Simulation summary

Formula, Symmetry, System, Method, Result
monoclinic Sc5ZrN4, C2/m, (100) facet, DFT-r2SCAN, O adsorption energy (r2SCAN) -4.30 eV
orthorhombic CaHfO3, -, -, DFT-HSE06, "smallest vertical energy difference, up to 5 eV, between the electron band and the next band near the conduction band edge in HSE06 0.09 eV"
hexagonal TbNi3Cu2, P6/mmm, "(30-31) facet, no spin", DFT-r2SCAN, E_surf 1.93 J m⁻²
cubic HfMnFe4, F-43m, -, DFT-r2SCAN, E_form -0.13 eV/atom